Calculated properties

compound; space group; functional; bulk modulus [GPa]; observed
Al1 Ga3 In1 P5; R3m, No. 160; GFN1-xTB (tight binding); 71; -
Ag1 Pt1 W6; Pm-3, No. 200; EAM (force field); 306; -
Cd3 Pt3 Sb1 Sn1; Pm, No. 6; PET-OMat-S (machine-learned potential); 71; -
O7 W1 Zn4; F-43m, No. 216; GGA-PBEsol; 162; -
NiMo; P4/mmm; SevenNet-l3i5 (machine-learned potential); 281; -
germanium; -; r²SCAN; 73; bulk modulus = 77.2 GPa (isothermal)
Be1 Cd5 S3 Se3; P3m1, No. 156; r²SCAN; 58; -
Al1 Ru2 Ta1; P4/mmm, No. 123; PET-OMat-S (machine-learned potential); 219; -
Cu2CrO4; C2/c; MACE-MPA-0 (machine-learned potential); 148; -
Au1 Cu1 In2; P-3m1, No. 164; PET-OMat-S (machine-learned potential); 68; -
HfZrNO; R3m; MACE-MPA-0 (machine-learned potential); 219; -
Mn2SnTiO6; R3; SevenNet-l3i5 (machine-learned potential); 155; -
K2WCl6; Fm-3m; GGA-PBEsol; 17; -
Mg3Sn; P63/mmc; PET-OMat-S (machine-learned potential); 42; -
Au1 Li3; Pm-3m, No. 221; revPBE; 36; -
Ag1 Li1 O1; R3m, No. 160; MACE-MPA-0 (machine-learned potential); 63; -